Simulation summary

B3LYP-D4/C-PCM predicts that the transition state in the aqueous cleavage of the Zr-N bond of ZrF3-NH2 (a cluster model of the oxidised surface of a nitride of Zr) by acid hydrolysis with H3O⁺ (3 further explicit waters, etchant at 1 mol/L, hydrolysis; at this point: Zr-N breaks and H transfer) has a Zr-N distance (bond to the leaving group) of 3.029 Å and a magnitude of the imaginary frequency of 153 cm-1.
B3LYP-D4/C-PCM gives the transition state in the aqueous cleavage of the Zr-N bond of ZrF3-NHZr(OH)3 (a cluster model of the oxidised surface of a nitride of Zr) by water (3 further explicit waters, in pure water, hydrolysis; at this point: Zr-N breaks) a Zr-N distance (bond to the leaving group) of 3.480 Å.